{"compound": "Sr3Sn2Se7", "space_group": "P21/c", "method": "r²SCAN+rVV10", "volume [Å³ per atom]": 30}
{"compound": "trigonal Pt3Be2", "space_group": "P-3m1, no. 164", "system": "(11-20)-oriented surface", "method": "r²SCAN", "surface formation energy [J/m^2]": 2.1}
{"compound": "orthorhombic MgSiN2", "space_group": "Pna2_1, no. 33", "system": "(100)-oriented surface", "method": "DD-RSH-CAM, as a correction to r²SCAN+rVV10", "E_vac − E_CBM (DD-RSH-CAM) [eV]": 0.31, "ionisation potential of the most stable crystal face calculated with DD-RSH-CAM [eV]": 6.80}
{"compound": "tetragonal PbTiO4", "space_group": "I4_1md, no. 109", "system": "carriers: electrons", "method": "HSE", "minimum vertical separation between the two lowest conduction bands near the CBM (HSE06, up to 5 eV) [eV]": 0.02}
{"compound": "orthorhombic PbCuO2Cl", "space_group": "Cmcm, no. 63", "method": "r²SCAN+rVV10", "bulk modulus B_0 [GPa]": 57}
{"compound": "orthorhombic La5Pb4", "space_group": "Pnma, no. 62", "system": "(100)-oriented surface", "method": "r²SCAN", "work function [eV]": 2.8}
{"compound": "hexagonal HfN", "space_group": "P6_3/mmc, no. 194", "system": "(10-12)-oriented surface", "method": "r²SCAN", "surface formation energy [J/m^2]": 2.1}
{"compound": "monoclinic NaCaMgFeSi4O12", "space_group": "C2, no. 5", "system": "(110)-oriented surface", "method": "r²SCAN+U", "surface formation energy [J/m^2]": 1.0}
{"compound": "Ba2PdGa", "space_group": "R3m", "method": "optB86b-vdW", "volume [Å³ per atom]": 37}
{"compound": "hexagonal BaPt2Al", "space_group": "P6_3/mmc, no. 194", "method": "r²SCAN", "shear modulus [GPa]": 27, "E [GPa]": 72}
{"compound": "orthorhombic Mg7Ta16VO48", "space_group": "Fmmm, no. 69", "system": "(010)-oriented surface", "method": "r²SCAN", "remark": "may be polar", "surface formation energy [J/m^2]": 1.2}
{"compound": "orthorhombic MgZr3O", "space_group": "Cmcm, no. 63", "system": "B interstitial defect", "method": "r²SCAN", "E_b of one added B atom [eV]": 0.01, "change in cell volume induced by one extra boron atom [Å^3]": 6.9, "net cell magnetic moment change ΔM for one added B atom [μB]": 0.00}